DFT results

Calculations on Co2PdSi6 (space group P-3m1, #164) with MACE-MPA-0 (machine-learned potential) yield an elastic stiffness constant C44 of 55.42 GPa.

With GFN1-xTB (tight binding), we obtain for Sn5Ge4C (space group R3m, #160) an elastic stiffness constant C44 of 17.40 GPa.

With MACE-MPA-0+D3(BJ) (machine-learned potential), we obtain for CuAlTi2O6 (space group R3, #146) an elastic stiffness constant C44 of 68.03 GPa.

Calculations on ordered Si0.5Ge0.5O2 (space group I-4m2, #119) with MACE-MPA-0 (machine-learned potential) yield an elastic stiffness constant C44 of 109.2 GPa, a Poisson's ratio νH in the Hill approximation of 0.253, a speed of sound (longitudinal, polycrystalline) of 8.307 km s⁻¹, a polycrystalline shear wave velocity of 4.779 km s⁻¹ and a ΘD (elastic) of 737.9 K.

Calculations on Al4PAs3 (space group R3m) with PET-OMAD-S (machine-learned potential) yield an elastic stiffness constant C44 of 32.86 GPa, a Poisson's ratio νH in the Hill approximation of 0.276, an empirically predicted hardness HV of 5.647 GPa, a speed of sound (longitudinal, polycrystalline) of 5.968 km s⁻¹, a polycrystalline shear wave velocity of 3.320 km s⁻¹ and a ΘD (elastic) of 391.4 K.

Calculations on MgSc2HfO6 (space group P-3m1, #164) with MACE-MPA-0 (machine-learned potential) (remark: doubtful: it relaxed to a cell whose proportions differ from the given one's by over 8%) yield an elastic stiffness constant C44 of 41.22 GPa, a Poisson's ratio νH in the Hill approximation of 0.345, a speed of sound (longitudinal, polycrystalline) of 5.783 km s⁻¹, a polycrystalline shear wave velocity of 2.811 km s⁻¹ and a ΘD (elastic) of 404.1 K.

With MACE-MPA-0 (machine-learned potential), we obtain for LaNdO3 (space group P3m1, #156) an elastic stiffness constant C44 of 61.42 GPa, a Poisson's ratio νH in the Hill approximation of 0.355, a speed of sound (longitudinal, polycrystalline) of 4.947 km s⁻¹, a polycrystalline shear wave velocity of 2.345 km s⁻¹ and a ΘD (elastic) of 311.2 K.

With MACE-MPA-0 (machine-learned potential), we obtain for V6PN2 (space group P-31m) an elastic stiffness constant C44 of 73.67 GPa.

With MACE-MPA-0 (machine-learned potential), we obtain for Na2ZnPbO4 (space group I-4m2) (at 3 GPa) an elastic stiffness constant C44 of 45.85 GPa.

Calculations on ordered GaP0.5Sb0.5 (space group P-4m2, #115) (cell parameters taken from In2PSb) with PBEsol (remark: doubtful) yield an elastic stiffness constant C44 of 28.74 GPa, a Poisson's ratio νH in the Hill approximation of 0.034, a speed of sound (longitudinal, polycrystalline) of 3.644 km s⁻¹, a polycrystalline shear wave velocity of 2.530 km s⁻¹ and a ΘD (elastic) of 264.2 K.

Calculations on In2PSb (space group P-4m2) with r2SCAN yield an elastic stiffness constant C44 of 34.02 GPa, a Poisson's ratio νH in the Hill approximation of 0.285, an empirically predicted hardness HV of 4.044 GPa, a speed of sound (longitudinal, polycrystalline) of 4.122 km s⁻¹, a polycrystalline shear wave velocity of 2.259 km s⁻¹ and a ΘD (elastic) of 240.7 K.

With PET-OMat-S+D3(BJ) (machine-learned potential), we obtain for BiSbSeTe2 (space group R3m) an elastic stiffness constant C44 of 31.30 GPa.